Simulation summary

Br on O's site in monoclinic HfO2 (P21/c) (on the O site with 3 Hf neighbours at a mean 2.08 Å, net spin 1 μB at charge +4 and 0 μB at charge +3) was studied in DFT-HSE06 (remark: it has rearranged away from the named sites; one charge is never the lowest (negative U); from an extrapolated curve; such values missed their lab check), where its E(q = +4, R<sub>eq</sub> of q = +3) − E(q = +4, R<sub>eq</sub> of q = +4) equals 0.97 eV and its S<sub>HR</sub> in charge state +4, from the geometry of charge state +3 equals 33.